First-principles data

Within MACE-MPA-0 (machine-learned potential), MgHgO<sub>2</sub> [R-3m] is found to have an incompressibility of 87 GPa.

K<sub>2</sub>HgSe [Fm-3m] was studied in SevenNet-0 (machine-learned potential), where its incompressibility equals 19 GPa.

La<sub>2</sub>MgZnN [P4/mmm] was studied in hybrid DFT (HSE06), where its incompressibility equals 69 GPa.

LaCu<sub>2</sub>Al [P6<sub>3</sub>/mmc] was studied in DFT (PBEsol), where its incompressibility equals 78 GPa.

TaPtAl [F-43m] was studied in DFT (PBEsol), where its incompressibility equals 189 GPa.

KAgMgS<sub>2</sub> [P2/c] was studied in DFT (PBEsol), where its incompressibility equals 20 GPa.

Within DFT (PBEsol), Ga<sub>7</sub>P<sub>2</sub>As<sub>3</sub>Sb<sub>2</sub> [R3m] is found to have an incompressibility of 65 GPa.

Within PET-OMat-S (machine-learned potential), Li<sub>2</sub>InGaSe<sub>2</sub>Te<sub>2</sub> [C2] is found to have an incompressibility of 28 GPa.

Be2SnGeP2As2 [C2] was studied in DFT (LDA), where its incompressibility equals 81 GPa.

Within DFT (PBEsol), KAuO<sub>2</sub> [C2/m] is found to have an incompressibility of 52 GPa.

Within DFT (PBEsol), VNi<sub>2</sub> [Cmcm] is found to have an incompressibility of 232 GPa.

Ti<sub>5</sub>MoAl<sub>2</sub>C<sub>4</sub> [P-3m1] was studied in DFT (PBEsol), where its incompressibility equals 176 GPa.